Computed values

Within r2SCAN+rVV10, a polar o-phase (Pca21) Hf0.5Zr0.5O2 (111) layer between two grounded Rh (111) contacts (6 cation planes thick, ordered alloy, fcc Rh strained to fit the film, abrupt single-domain model, polarization counted from cubic fluorite, with 1/2 F added for each outermost cation at its top interface, polarized toward the top interface) (remark: not checked against measurements; the film became distorted at an interface) is found to have an out-of-plane zero-field polarization of the structure in the film's middle (counted from cubic fluorite) of 39.8 μC/cm², an out-of-plane strain in the film's middle (relative to the bulk at the same in-plane lattice) of -0.6 % and a mean out-of-plane polar cation-anion offset in the bulk of 0.17 Å. An O atom (bonded to 3 In and 1 Zn at 2.06 to 2.26 Å) in amorphous In-Ga-Zn oxide (In:Ga:Zn = 3:1:1) (defect-free, quenched sample 6) was studied in r2SCAN meta-GGA (remark: such values missed their lab check; a learned potential made the glass), where its quadrupole coupling C_Q of ¹⁷O equals 2.20 MHz and its field-gradient asymmetry η equals 0.70. NH-covered Rh(100) (1.16 nm² cell) was studied in rev-vdW-DF2, where its work function (6.9 per nm²) equals 3.54 eV and its mean Bader charge per adsorbate (6.9 per nm²) equals -0.59 e. An O atom (bonded to 1 In, 1 Ga and 1 Zn; 2.75 Å from the defect) at interstitial H (charge +1; as a hydroxyl; nearest metals Zn at 2.3 Å, Zn at 2.4 Å, Ga at 2.8 Å, Zn at 3.1 Å and Ga at 3.2 Å) in amorphous In-Ga-Zn-O (In:Ga:Zn = 1:1:2) was studied in LAK on r2SCAN geometries (remark: such values missed their lab check; a learned potential made the glass), where its quadrupole coupling C_Q of ¹⁷O equals 5.22 MHz. a single O atom inserted into amorphous TaB2 (mean over cells, most stable site half filled in equilibrium with ideal triplet O2 gas) was studied in r2SCAN meta-GGA (remark: not checked against measurements; a most stable site has a host atom moved to another place, and a lower one may have been missed; a learned potential made the glass), where its log10 of the gas pressure in bar (25 °C) equals -72.7, its log10 of the gas pressure in bar (100 °C) equals -56.1 and its log10 of the gas pressure in bar (400 °C) equals -26.8. Substitutional magnesium on the boron site in h-BN (at the measured lattice, charge +1, spin 1, about C3v symmetry) was studied in r2SCAN on HSE06 geometries (remark: such values missed their lab check; not corrected for spin contamination), where its zero-field splitting D (spin-spin part only) equals 1979 MHz and its size of the zero-field splitting E (spin-spin part only) equals 0.00 MHz. hexagonal ZnO (P63mc) in which Bi substitutes for 1.39% of the Zn (dopant concentration 5.9×10²⁰ cm⁻³) (periodic array of neutral dopants, at the undoped r2SCAN lattice, no spin-orbit coupling) was studied in r2SCAN meta-GGA (remark: not checked against measurements), where its shift of the valence band edge on doping (aligned at the host's cores) equals -0.007 eV, its spectral weight kept by the valence band edge equals 97 %, its share of the valence band edge on Bi equals 0.0 %, its shift of the conduction band edge on doping (aligned at the host's cores) equals 0.184 eV, its spectral weight kept by the conduction band edge equals 84 % and its share of the conduction band edge on Bi equals 4.0 %. The reaction O-H* + O-AlMe2* → (O)2AlMe* + CH4 (later ligand exchange; following O-H* + AlMe3 → O-AlMe2* + CH4; the grafted Al is bonded to two O and one OH of the surface) on hydroxylated m-HfO2(001) surface with 7.6 nm⁻² of bridging OH (1.06 nm² cell) was studied in HSE06-D3(BJ)//r2SCAN+rVV10 (remark: not checked against measurements; other bonds change too), where its reaction energy (to the separated products) equals -0.85 eV, its reaction energy (to the adsorbed products, before desorption) equals -1.13 eV and its desorption energy of the gaseous product equals 0.28 eV. HfHCl2* → HfCl2* + H* on Hf/N-terminated HfN(100) was studied in r2SCAN+rVV10//rev-vdW-DF2 (remark: this method puts whole depositions too far uphill), where its reaction energy (each species adsorbed separately) equals 0.29 eV. Within B2GP-PLYP-D3(BJ)//ωB97X-D3(BJ), gaseous Se(NH2)(NHtBu) (name: amido(tert-butylamido)selenium) (remark: not checked against measurements) is found to have a vertical ionization energy of 8.42 eV. A gallium–nitrogen defect pair (Ga_Si–N_C) in 4H-SiC (in its lowest form at each charge) was studied in HSE06 hybrid DFT (remark: not checked against measurements), where its change in formation energy at a hydrostatic volume change of -1.5% (charge 0) equals 33 meV, its change in formation energy at a hydrostatic volume change of +1.5% (charge 0) equals -33 meV, its change in formation energy at -2% biaxial strain in the (001) plane (charge 0) equals 72 meV, its change in formation energy at +2% biaxial strain in the (001) plane (charge 0) equals -78 meV, its change in formation energy at -1% strain under uniaxial stress along [100] (charge 0) equals 14 meV and its change in formation energy at +1% strain under uniaxial stress along [100] (charge 0) equals -16 meV. Within collision-limit rate theory on r2SCAN-D4//ωB97X-D3(BJ), the gas-phase ligand exchange TiHCpCl2 + AlH3 → TiH2CpCl + AlH2Cl (remark: not checked against measurements; no saddle was found, and the real rate may be far lower; the pair may be trapped as a complex) is found to have a log10 of an upper bound on the rate constant in cm³ molecule⁻¹ s⁻¹ (100 °C, high-pressure limit) of -13.3, a log10 of an upper bound on the rate constant in cm³ molecule⁻¹ s⁻¹ (200 °C, high-pressure limit) of -12.2, a log10 of an upper bound on the rate constant in cm³ molecule⁻¹ s⁻¹ (300 °C, high-pressure limit) of -11.5 and a log10 of an upper bound on the rate constant in cm³ molecule⁻¹ s⁻¹ (400 °C, high-pressure limit) of -10.9.